First-principles data

adsorbate-free Ru(0001) against model SiOCH (methylated a-SiO₂, 2.8 Si-bound CH₃ and 1.4 OH per square nanometre), initial uptake of tricarbonyl(trimethylenemethane)ruthenium after the inhibitor benzotriazole (100 Pa; a full layer wherever it stays), precursor at 10 Pa by transition-state theory on rev-vdW-DF2//r2SCAN+rVV10 (no better than guessing on published processes) (remark: this method missed its lab check on sticking probabilities; first steps on ideal surfaces, not a film's selectivity; one patch of a glass that a learned potential made; the slab may have a lower form; this approach missed its lab check on selectivity; uptake on Ru(0001) is rough; uptake on SiOCH may be too low) => log10 of the uptake rate on Ru(0001) over that on SiOCH (150 °C) 11.3